Calculations on a neutral lanthanum vacancy defect (Vac_La) in LaIrIn₅ (P4/mmm, No. 123) (28-atom supercell) with PBE yield a mean radial shift ⟨Δr⟩ of the defect's first neighbours (negative if inward) of -0.112 angstrom and a largest atomic shift in the host crystal of 0.148 angstrom.
With PBE+D3(BJ), we obtain for a 2D form of MoSeTe (P6₃mc, No. 186) (3 layers thick) an energy of cleavage of 0.68 J m⁻².